DFT results

Q: What does r²SCAN+rVV10 give for Mn diffusion along the coincidence interface of Cu(111) with two sheets of graphene (matched at 12:13 surface cells, rotated by 16.1°, graphene strained by -1.5% and -1.5%) (remark: the same calculation in r2SCAN missed its lab check; an idealized interface)?
A: The energy change on segregation from the lowest-energy site in bulk Cu (negative if energetically favourable) is -0.08 eV.

Task: estimate the r²SCAN result for Ti on Ga's site with added H near the interface of amorphous Al2O3 on β-Ga2O3(-201) (2.3 Å into the β-Ga2O3 from interface 1) (remark: one site in one model; its depth differs with its charge; not checked against measurements).
Answer: binding energy (positive if bound) relative to interstitial H 4.3 Å into the β-Ga2O3 (Fermi level at the VBM of β-Ga2O3) -0.06 eV, binding energy (positive if bound) relative to interstitial H 4.3 Å into the β-Ga2O3 (Fermi level at mid-gap of β-Ga2O3) -0.06 eV and binding energy (positive if bound) relative to interstitial H 4.3 Å into the β-Ga2O3 (Fermi level at the CBM of β-Ga2O3) 0.10 eV

Q: What does DD-PBE0 on r²SCAN geometries give for a single Ge interstitial in H-free a-SiOC containing 9% C (charge 0, mean over cells) (remark: not checked against measurements; the glass is a bond-switching model; an electronic state is unsure)?
A: The barrier for 10 Å migration out of its deepest site is 3.28 eV.

Q: What does LDA give for antipolar orthorhombic (Pbca) ZrO2 with Ta on 6.25% of the cation sites and N on 3.12% of the anion sites (stress-free, one quasi-random Zr30Ta2O62N2 cell) (remark: not checked against measurements)?
A: The energy relative to the polar o-phase (Pca2_1) is -11.9 meV per formula unit.

Q: What does GGA-PBEsol give for interstitial O at the asymmetric 104° grain boundary (2 -3 5)/(-1 0 -1) in MnP-type NiSi (site ranked 80 of 156 from the most stable by a learned potential, 0.79 solute atoms per nm²) (remark: not checked against measurements; may depend on the cell's size)?
A: The energy change on segregation from the most stable site in bulk NiSi (negative for binding) is -0.21 eV.

Q: What does detailed balance with unit sticking on rev-vdW-DF2 give for HCHO adsorbed on Al/Cu-terminated η2-CuAl(001) (axes b < c < a) (remark: this method missed its lab check on binding energies)?
A: The log10 of the rate constant for desorption in s⁻¹ at 200 °C is -5.4, the log10 of the rate constant for desorption in s⁻¹ at 300 °C is -1.6 and the log10 of the rate constant for desorption in s⁻¹ at 400 °C is 1.1.

Q: What does transition-state theory on PBEsol give for a single Co adatom at an A step (with a square microfacet) of Ru(0001) (remark: the same calculation in r2SCAN+rVV10 missed its lab check on barriers)?
A: The per-path rate constant for hopping along the foot of the step at 25 °C is 0.0019 s⁻¹, the per-path rate constant for hopping along the foot of the step at 100 °C is 2.6 s⁻¹, the per-path rate constant for hopping along the foot of the step at 250 °C is 9700 s⁻¹ and the per-path rate constant for hopping along the foot of the step at 400 °C is 930000 s⁻¹.

Q: What does r²SCAN give for Ge_Hf near the a-HfO₂/a-InGaZn₄O₇ interface (1.1 Å into the amorphous HfO2 from interface 1, at a site bonded to 5 O) (remark: one site in one model; shallow levels aren't counted; includes a wider rearrangement of the stack)?
A: The stable charge state at the VBM of amorphous InGaZn₄O₇ is 2 e and the defect charge state with the Fermi level at the conduction band edge of amorphous InGaZn₄O₇ is 0.00 e.

Task: estimate the r²SCAN ΔSCF on r²SCAN+rVV10 geometries result for an O atom (bonded to C and Si; one of 2 alike) of intact adsorbed SiPh(OMe)3 on clean Cu(111) (coverage 0.67 per nm²) (remark: not checked against measurements).
Answer: initial-state part of the O 1s shift (relative to O bonded to C and Si in gaseous SiPh(OMe)3, after adding the adsorbate-free surface's work function) 1.77 eV

Q: What does r²SCAN+rVV10 give for layered hexagonal (held flat) AlN with Be on 8.33% of the cation sites and Sn on 8.33% of the cation sites (stress-free, one quasi-random Al40Be4Sn4N48 cell)?
A: The effective coordination number around Al is 4.4, the mean bond length around Al is 1.934 Å, the effective coordination number around Be is 3.5, the mean bond length around Be is 1.845 Å, the effective coordination number around Sn is 4.6 and the mean bond length around Sn is 2.049 Å.

Q: What does r²SCAN+rVV10 give for a nickel adatom on zirconium (0001) (remark: this method missed its lab check on barriers; the adatom is metastable, as it's lower once it enters or rearranges the surface; the slab's magnetism may be an artefact)?
A: The hopping diffusion barrier E_hop along the lowest-barrier direction is 0.209 eV.

Q: What does HSE give for La on Zr's site next to W on Hf's site in HfZrO4 in Pc (polar orthorhombic phase, Hf and Zr in alternate (001) planes, charge -1, spin 1, about C1 symmetry, nucleus: Hf with 7 O at 2.02 to 2.26 Å, 3.47 Å from the atom with the most spin)?
A: The net unpaired spin inside the atomic Voronoi polyhedron is 0.003 electrons and the integrated d spin density inside the atomic PAW sphere is 0.002 electrons.